{"compound": "KNaAl2Te2S2", "space_group": "P42_12", "method": "r²SCAN+rVV10", "mean atomic volume [A^3/atom]": 26.2}
{"compound": "Cu3Al3Si5P8Se4", "space_group": "I-4", "method": "HSE06 hybrid DFT", "calculated Eg [eV]": 1.79}